Calculated properties

DFT (r2SCAN) gives tetragonal Pd5ZnAl2 (space group I4/mmm, no. 139) a real permittivity ε′ at 633 nm of -9.2 and an imaginary relative permittivity (2nk) at 633 nm of 16.
DFT (r2SCAN) gives hexagonal CaPt2In (space group P63/mmc, no. 194) a real permittivity ε′ at 633 nm of -4.6 and an imaginary relative permittivity (2nk) at 633 nm of 11.
DFT (r2SCAN) predicts that tetragonal La2Au3Zn4Ga (space group P-4m2, no. 115) has a real permittivity ε′ at 633 nm of -8.4 and an imaginary relative permittivity (2nk) at 633 nm of 14.
DFT (r2SCAN) gives InAl2Ge2 (space group P-3m1) a real permittivity ε′ at 633 nm of 17 and an imaginary relative permittivity (2nk) at 633 nm of 40.
DFT (r2SCAN) gives tetragonal YIn2Ga (space group P4/mmm, no. 123) a real permittivity ε′ at 633 nm of -13 and an imaginary relative permittivity (2nk) at 633 nm of 29.
DFT (r2SCAN) predicts that orthorhombic LaNiPdAl5 (space group Imm2, no. 44) has a real permittivity ε′ at 633 nm of 3.9 and an imaginary relative permittivity (2nk) at 633 nm of 24.
DFT (r2SCAN) gives tetragonal TaW2Mo5 (space group I4/mmm, no. 139) a real permittivity ε′ at 633 nm of -0.82 and an imaginary relative permittivity (2nk) at 633 nm of 27.
DFT (r2SCAN) gives Ti2CrIr (space group P4/mmm) a real permittivity ε′ at 633 nm of 9.6 and an imaginary relative permittivity (2nk) at 633 nm of 27.
DFT (r2SCAN) gives orthorhombic Ba3Mg4Ge4 (space group Immm, no. 71) a real permittivity ε′ at 633 nm of 18 and an imaginary relative permittivity (2nk) at 633 nm of 21.
DFT (r2SCAN) gives Sr2Pd2Sn (space group Fdd2) a real permittivity ε′ at 633 nm of -6.4 and an imaginary relative permittivity (2nk) at 633 nm of 15.
DFT (r2SCAN) gives orthorhombic SnAs3 (space group Pmm2, no. 25) a real permittivity ε′ at 633 nm of -5.1 and an imaginary relative permittivity (2nk) at 633 nm of 31.
DFT (r2SCAN) gives tetragonal YCuBC (space group P4/nmm, no. 129) a real permittivity ε′ at 633 nm of -0.89 and an imaginary relative permittivity (2nk) at 633 nm of 15.
DFT (r2SCAN) gives CaRuAs2 (space group P4/nmm) a real permittivity ε′ at 633 nm of -1.2 and an imaginary relative permittivity (2nk) at 633 nm of 18.
DFT (r2SCAN) predicts that Sr6Pd2Zn (space group P-31m) has a real permittivity ε′ at 633 nm of -9.2 and an imaginary relative permittivity (2nk) at 633 nm of 8.1.
DFT (r2SCAN) gives tetragonal BaPdAuGaSn (space group P4/nmm, no. 129) a real permittivity ε′ at 633 nm of -9.9 and an imaginary relative permittivity (2nk) at 633 nm of 14.
r2SCAN+rVV10 predicts that Y4Sb2TeSe (space group P2/m) has a real permittivity ε′ at 633 nm of 6.3 and an imaginary relative permittivity (2nk) at 633 nm of 4.3.
DFT (r2SCAN) gives hexagonal Hf6GaAs2 (space group P-62m, no. 189) a real permittivity ε′ at 633 nm of 0.23 and an imaginary relative permittivity (2nk) at 633 nm of 33.
DFT (r2SCAN) gives monoclinic PtZn5 (space group C2/m, no. 12) a real permittivity ε′ at 633 nm of -14 and an imaginary relative permittivity (2nk) at 633 nm of 22.
DFT (r2SCAN) gives YCu6In6 (space group Immm) a real permittivity ε′ at 633 nm of 1.3 and an imaginary relative permittivity (2nk) at 633 nm of 28.
DFT (r2SCAN) predicts that Ni2RuRh (space group I-4m2) has a real permittivity ε′ at 633 nm of -33 and an imaginary relative permittivity (2nk) at 633 nm of 45.
DFT (r2SCAN) predicts that tetragonal Sc3Rh2Au (space group P4/mmm, no. 123) has a real permittivity ε′ at 633 nm of -5.2 and an imaginary relative permittivity (2nk) at 633 nm of 8.1.
DFT (r2SCAN) predicts that tetragonal ScNi5Sb (space group P4/mmm, no. 123) has a real permittivity ε′ at 633 nm of -13 and an imaginary relative permittivity (2nk) at 633 nm of 30.
DFT (r2SCAN) gives tetragonal ScWRh6 (space group P4/mmm, no. 123) a real permittivity ε′ at 633 nm of -4.2 and an imaginary relative permittivity (2nk) at 633 nm of 47.
DFT (r2SCAN) gives tetragonal VMoNi2 (space group P4/mmm, no. 123) a real permittivity ε′ at 633 nm of -3.7 and an imaginary relative permittivity (2nk) at 633 nm of 29.